Calculated properties

* Co3 S2 Sn2 (R-3m), FM: GGA-PBE (remark: doubtful: it includes the strain energy of another functional's geometry) formation enthalpy -0.3 eV per atom